Ta2WMoS8 (P3m1, #156), neutral molybdenum-on-tantalum antisite defect (site 1 of 2), 48 atoms/cell by r2SCAN+D3(BJ) -> mean outward relaxation of the nearest neighbours around the defect -0.025 Å, maximum displacement of a host atom from its unrelaxed position 0.031 Å
ordered GaAs0.25Sb0.75 (P-4m2, #115), lead incorporated on the gallium sublattice (next to 2 As and 2 Sb), sublattice concentration 1/16 by r2SCAN+rVV10 (remark: doubtful) -> substitutional energy 1.29 eV
SnS2 (I4_1/amd, #141), rhenium incorporated on the tin sublattice, sublattice concentration 1/8 by r2SCAN+D3(BJ) -> net spin magnetization integrated over the cell 3 μ_B, maximum local spin moment 1.829 μ_B
Pd3In(0001) surface (P6_3/mmc, #194), t_film = 11.3 Å by MS-PBEl (remark: doubtful: it includes the strain energy of another functional's geometry) -> specific surface energy 1.24 J m⁻²
B2 NiMn (Pm-3m, #221), arsenic incorporated on the nickel sublattice, sublattice concentration 1/16 by PBEsol+DMFT -> largest persistent d-electron local moment in the paramagnet 3.509 μ_B, instantaneous d-shell moment (maximum over sites) 3.666 μ_B
In4Ga2Te3Se3 (Cm, #8), two-dimensional crystal, 1-layer-thick film by HSE06+D3 (remark: doubtful) -> ionization energy 5.77 eV
Li5Tl2 (R-3m, #166), neutral vacancy on the lithium sublattice (site 1 of 3), 28 atoms/cell by r2SCAN meta-GGA -> electronic density of states near the Fermi level (within about 0.4 eV) 0.337 states/eV per atom
Sc2Ti2Ge2N(100) surface (I4/mmm, #139), t_film = 10.0 Å by r2SCAN meta-GGA -> average distance from each atom to its closest neighbor 2.303 Å, film thickness (nucleus to nucleus) 8.342 Å, minimum interatomic distance 1.968 Å
CoPt3Ni3 (Imm2, #44) by SevenNet-0 (machine-learned potential) -> lowest Γ-point phonon frequency excluding acoustic modes (imaginary reported as negative) 41.56 cm-1
MgPtNiAl (F-43m, #216) by r2SCAN meta-GGA -> length of lattice vector a 6.036 Å, crystal density 9.215 g cm⁻³, average distance from each atom to its closest neighbor 2.614 Å, minimum interatomic distance 2.614 Å
Y2CuGa (P4/mmm), (110) surface, 9.7 Å film by DFT-LDA -> work function 3.64 eV
Sr2HfZrO6 (Fm-3m, #225) by DFT (PBEsol) -> crystal density 6.446 g cm⁻³, average distance from each atom to its closest neighbor 2.222 Å, length of lattice vector a 8.230 Å, Sr–neighbour distance averaged over the 12 closest atoms 2.910 Å
Be3ZnSeTe3 (Pmm2, #25) by SCAN+rVV10 -> atomic volume 22.2 Å^3/atom
PbSn2S2Se(110) surface (Cmc2_1, #36), t_film = 5.7 Å by HSE06 hybrid DFT -> calculated energy band gap 2.33 eV
Ga2MnWO8 (Cmmm), neutral O vacancy (next to 2 Ga and 1 W), 24-atom cell by r2SCAN meta-GGA -> mean outward relaxation of the nearest neighbours around the defect 0.222 Å, maximum displacement of a host atom from its unrelaxed position 0.355 Å
FeGeO3 clinopyroxene (C2/c, #15) by r2SCAN meta-GGA -> net magnetic moment μ 0.80 Bohr magnetons per atom